Task: estimate the DFT (r2SCAN) result for BiYO3 (Pnma) (at 600 K).
Answer: phonon frequency below which 50% of the heat is carried for a grain size of 100 nm 63 cm-1 and phonon frequency below which 90% of the heat is carried for a grain size of 100 nm 207 cm-1

Q: What does DFT (r2SCAN) give for Al2Ga2GeO8 (C2/m) (at 600 K)?
A: The phonon frequency below which 50% of the heat is carried for a grain size of 100 nm is 124 cm-1 and the phonon frequency below which 90% of the heat is carried for a grain size of 100 nm is 372 cm-1.

Task: estimate the DFT (r2SCAN) result for Na2CuP (Cmcm) (at 300 K).
Answer: phonon frequency below which 50% of the heat is carried for a grain size of 100 nm 74 cm-1 and phonon frequency below which 90% of the heat is carried for a grain size of 100 nm 162 cm-1

Q: What does DFT (r2SCAN) give for PtGeSe (Pca21) (at 600 K)?
A: The phonon frequency below which 50% of the heat is carried for a grain size of 100 nm is 66 cm-1 and the phonon frequency below which 90% of the heat is carried for a grain size of 100 nm is 124 cm-1.